{"formula": "rhombohedral OsRu3Se8", "sg": "No. 148", "xc": "mBEEF", "average electron effective mass [mₑ]": 0.32}